Computed values

I4/mcm Mo2B(001) on Fm-3m BaO(100) was studied in r2SCAN+rVV10 with HSE06 band edges (remark: this method failed a lab check: a barrier's change between two metals on one substrate), where its n-SBH equals 1.07 eV and its p-SBH equals 2.16 eV.

Within r2SCAN+rVV10, the yttrium disilicide (001) (I4_1/amd)/strontium oxide (100) (Fm-3m) interface (remark: this method failed a lab check: work of separation) is found to have a work of interfacial separation of 0.713 J/m^2.